## C₄Si₃Ti (space group P3m1), under 7.5 GPa
LDA results
theoretical E_gap: 0.98 eV

## Cs₃SbTe₃ (space group R3m)
PBEsol results
compression modulus: 11 GPa

## Co₂GaTa (space group I4/mmm)
HSE03 results
theoretical E_gap: 0.00 eV

## RhTaTiW (space group F4̄3m)
HSEsol results
remark: doubtful
electronic density of states near the Fermi level (within about 0.2 eV): 0.274 states/eV per atom

## AsBiSeTe₂ (space group P2/m)
LDA results
Hill shear modulus: 22.42 GPa
aggregate Young's modulus Y (VRH): 55.96 GPa
largest normal-mode wavenumber at the simulation cell's Brillouin-zone center: 191.5 cm⁻¹
νH: 0.248

## D03 AlFe₃, ε_biax = +1% in the (001) plane
HSE06 results
theoretical E_gap: 0.00 eV
experiment: unstrained AlFe3 (Fm-3m): band gap = 0 eV (metallic, no gap)

## Au₅Sc (space group P6̄2m)
r2SCAN results
orientationally averaged unscreened plasma frequency: 5.471 eV
in-plane Drude plasma frequency: 4.805 eV
Drude ħω_p (c-axis component): 6.606 eV
mean ρ0 × λ over crystal directions: 12.30 10⁻¹⁶ Ω m²
product of resistivity and electron mean free path in the ab plane: 14.41 10⁻¹⁶ Ω m²
ρλ along the c-axis: 9.508 10⁻¹⁶ Ω m²

## N₃VW₂ (space group Cm)
r2SCAN results
mean atomic volume: 9.7 Å3/atom

## Ca₂MgPd₂ (space group Immm), ε_biax = +1.6% in the (001) plane
PET-OMAD-S (machine-learned potential) results
remark: without LO-TO splitting
highest phonon wavenumber at q = 0 (without LO–TO splitting): 267 cm⁻¹

## GeSn (space group P6̄m2), uniaxial strain ∥ [0001]: -0.75%
optB86b-vdW results
electronic density of states near the Fermi level (within about 0.2 eV): 0.048 states/eV per atom

## BaCu₂Sn₂ (space group C2/m)
WC results
mean atomic volume: 23.4 Å3/atom

## Mo₂Pb₃Sb (space group Fmm2)
HISS results
electronic density of states near the Fermi level (within about 0.2 eV): 0.318 states/eV per atom

## F₅KNaORbTi (space group Imm2)
r2SCAN+D3(BJ) results
formation energy per atom: -3.34 eV/atom

## MnTi₃ (space group Immm)
PBEsol results
transverse acoustic velocity vT in polycrystalline form: 3.454 km/s
Debye temperature from elastic constants: 469.0 K

## AgAuSb₄ (space group P2/m)
r2SCAN results
lowest zone-center optical phonon frequency (negative if imaginary): 58.33 cm⁻¹

## VFePt2 (space group P4/mmm)
r2SCAN+rVV10 results
remark: doubtful
magnetic moment per atom: 0.25 μ_B/atom